First-principles data

1. Lu2Fe3Co (space group Pmna): r²SCAN density 10.33 g/cm^3, ΔE vs. competing phases -31 meV atom⁻¹, cohesive energy 4.72 eV per atom, Fermi-level density of states 0.30 per eV per atom
2. Fe9Co4Si3 (space group R-3m, #166): r²SCAN density 7.72 g/cm^3, ΔE vs. competing phases 6 meV atom⁻¹, cohesive energy 4.96 eV per atom, Fermi-level density of states 0.33 per eV per atom
3. Cs2RbCaCl5 (space group I4/mcm, #140): r2SCAN+rVV10 density 3.02 g/cm^3, ΔE vs. competing phases 123 meV atom⁻¹, cohesive energy 3.64 eV per atom
4. Cs2CoMn2S4 (space group C222): r²SCAN density 4.08 g/cm^3, ΔE vs. competing phases 26 meV atom⁻¹, cohesive energy 3.85 eV per atom
5. CeMnC (space group P42/mmc): r²SCAN density 6.63 g/cm^3, ΔE vs. competing phases 17 meV atom⁻¹, cohesive energy 5.16 eV per atom, Fermi-level density of states 0.70 per eV per atom
6. AuAsTe (space group P212121, #19): r2SCAN+D4 density 8.41 g/cm^3
7. Mn2Al (space group P6/mmm, #191): PBE density 5.84 g/cm^3, ΔE vs. competing phases 103 meV atom⁻¹, cohesive energy 3.87 eV per atom, Fermi-level density of states 0.53 per eV per atom
8. Na2LiNiSbO5 (space group P-1, #2): r2SCAN+U density 4.88 g/cm^3, ΔE vs. competing phases 22 meV atom⁻¹
9. Sr2FeAuO6 (space group C2/m, #12): r2SCAN+U density 7.06 g/cm^3, ΔE vs. competing phases 73 meV atom⁻¹
10. TaFeAs4 (space group Cm, #8): PBE density 8.73 g/cm^3, ΔE vs. competing phases 173 meV atom⁻¹, cohesive energy 4.35 eV per atom, Fermi-level density of states 0.25 per eV per atom
11. LaYAl2O6 (space group P21/m): PBE density 5.78 g/cm^3, cohesive energy 6.66 eV per atom
12. AgBeAsO4 (space group R-3m): r2SCAN+rVV10 density 4.73 g/cm^3, ΔE vs. competing phases 71 meV atom⁻¹, cohesive energy 4.65 eV per atom